Computed values

* α-Ti3Au in Pm-3m: MACE-MPA-0 (machine-learned potential) formation energy from the elements -0.23 eV atom⁻¹
* Pd4FeMn3 in P4/mmm, #123: PET-OMat-S (machine-learned potential) (remark: not the ground state) formation energy from the elements -0.16 eV atom⁻¹
* CrV3C2N2 in P-6m2: PET-OMat-S (machine-learned potential) formation energy from the elements -0.57 eV atom⁻¹
* In4RuIrBa2 in Amm2, #38: DFT-r2SCAN formation energy from the elements -0.38 eV atom⁻¹
* InKTe in Cmcm, #63: r²SCAN+rVV10 (remark: doubtful: it includes the strain energy of another functional's geometry) formation energy from the elements -0.83 eV atom⁻¹
* Na4AuI5 in R-3m: DFT-HSE06 formation energy from the elements -1.13 eV atom⁻¹
* MnRh5 in P-3m1, #164: rVV10 formation energy from the elements 0.00 eV atom⁻¹
* AuAsTe in C2/c, #15: DFT-r2SCAN formation energy from the elements -0.07 eV atom⁻¹
* AgMgCl3 in P2_1/m, #11: DFT-PBEsol formation energy from the elements -1.30 eV atom⁻¹
* Nb2Ni3S8 in P-3m1, #164: DFT (LDA) (remark: not the ground state; doubtful: it includes the strain energy of another functional's geometry) formation energy from the elements -0.69 eV atom⁻¹
* SnHgAg2S2Se2 in P1, #1, P1 order with 67% unlike pairs: DFT-PBEsol formation energy from the elements -0.20 eV atom⁻¹
* SnSi4 in Imm2: DFT (LDA) (remark: doubtful: it includes the strain energy of another functional's geometry) formation energy from the elements 0.09 eV atom⁻¹
* FePtP2 in P2_1/m, #11: PET-OMat-S (machine-learned potential) formation energy from the elements -0.44 eV atom⁻¹
* Ag6Si in P4/mmm, #123: DFT-r2SCAN formation energy from the elements 0.12 eV atom⁻¹
* Co3Mn2Si in P6_3/mmc, #194: PET-OMat-S (machine-learned potential) formation energy from the elements -0.20 eV atom⁻¹
* CaCu2SiS3Se in Cm, #8: revTPSS (remark: doubtful: it includes the strain energy of another functional's geometry) formation energy from the elements -0.78 eV atom⁻¹
* Zr6WPd in I4/mmm: DFT-PBEsol formation energy from the elements -0.12 eV atom⁻¹
* GaBPAs in R3m, #160: DFT-HSE06 formation energy from the elements -0.19 eV atom⁻¹
* RuLa5Se4 in I4/m, #87: DFT (LDA) (remark: doubtful: it includes the strain energy of another functional's geometry) formation energy from the elements -1.58 eV atom⁻¹
* WCs2Br4I2 in I4/mmm, #139: SevenNet-l3i5 (machine-learned potential) formation energy from the elements -1.10 eV atom⁻¹
* HfCu2Tl2Se4 in C2/m, #12: DFT-r2SCAN formation energy from the elements -0.78 eV atom⁻¹
* Pb2HgCa4 in R-3m, #166: DFT (LDA) formation energy from the elements -0.70 eV atom⁻¹
* Ru3Cr in Imm2, #44: RPA@r²SCAN formation energy from the elements 0.00 eV atom⁻¹
* InSeF in C2/m, #12: vdW-DF-cx formation energy from the elements -1.44 eV atom⁻¹